Computed values

tetragonal BaFe2As2 in I4/mmm, neutral barium vacancy defect (Vac_Ba), 25-atom cell
functional: GGA-PBEsol
remark: doubtful
density of states within about 0.4 eV of the Fermi level: 0.876 states/eV per atom

rhombohedral InBP2 in R3m, neutral interstitial hydrogen (H_i), 28-atom cell
functional: SCAN
density of states within about 0.4 eV of the Fermi level: 0.176 states/eV per atom

PbSi3 in R3m, As substituting for Si (next to 3 Pb and 1 Si), 4.76% As
functional: GGA-PBEsol
remark: doubtful
density of states within about 0.4 eV of the Fermi level: 0.199 states/eV per atom

trigonal AuCuSb2 in P-3m1, silver-on-copper substitution (Ag_Cu), 1 in 9
functional: GGA-PBEsol
remark: doubtful: the k-mesh, or the interpolation on it, may be too coarse
density of states within about 0.4 eV of the Fermi level: 0.402 states/eV per atom

trigonal TaWS2Se2 in P3m1, vanadium-on-tantalum substitution, 1 in 4
functional: PBE+D3(BJ)
density of states within about 0.4 eV of the Fermi level: 0.327 states/eV per atom
spin polarisation near the Fermi level: -5.05 %
net spin moment of the cell: 1.664 μB
largest spin moment on one atom: 0.955 μB

trigonal Ga4Al2N5P in P3m1, oxygen-on-nitrogen substitution (O_N) (site 5 of 5), 5% O
functional: rev-vdW-DF2
density of states within about 0.4 eV of the Fermi level: 0.083 states/eV per atom

hexagonal TiMoTe4 in P-6m2, neutral interstitial oxygen (O_i), 24-atom cell
functional: rev-vdW-DF2
density of states within about 0.4 eV of the Fermi level: 0.518 states/eV per atom

tetragonal HfNbO4 in P-4m2, neutral interstitial lithium (Li_i), 24-atom cell
functional: GGA-PBE
remark: doubtful
density of states within about 0.4 eV of the Fermi level: 0.585 states/eV per atom

trigonal NbSSe in P3m1, neutral sulfur vacancy defect (Vac_S) (site 2 of 4), 36-atom cell
functional: PBE+D3(BJ)
remark: doubtful
density of states within about 0.4 eV of the Fermi level: 0.679 states/eV per atom

orthorhombic Ta3TiSi8 in C222
functional: r²SCAN
density of states within about 0.4 eV of the Fermi level: 0.282 states/eV per atom

R8 Ge in R-3
functional: PW91
density of states within about 0.4 eV of the Fermi level: 0.164 states/eV per atom

hexagonal TiMoS2Se2 in P-6m2, neutral sulfur antisite on the molybdenum site (S_Mo), 24-atom cell
functional: PBE+D3(BJ)
density of states within about 0.4 eV of the Fermi level: 0.489 states/eV per atom

L12 NiPt3 in Pm-3m, neutral nickel antisite on the platinum site (Ni_Pt), 32-atom cell
functional: GGA-PBEsol
density of states within about 0.4 eV of the Fermi level: 1.478 states/eV per atom
spin polarisation near the Fermi level: -29.66 %
net spin moment of the cell: 9.506 μB
largest spin moment on one atom: 0.715 μB

GeScSbSe2Te2 in F222
functional: revPBE
density of states within about 0.4 eV of the Fermi level: 0.240 states/eV per atom

trigonal MoW2N3 in P31c
functional: r²SCAN
density of states within about 0.4 eV of the Fermi level: 0.532 states/eV per atom

trigonal NbWS2Se2 in P3m1, neutral selenium vacancy defect (Vac_Se) (next to 3 W), 24-atom cell
functional: PBE+D3(BJ)
density of states within about 0.4 eV of the Fermi level: 0.448 states/eV per atom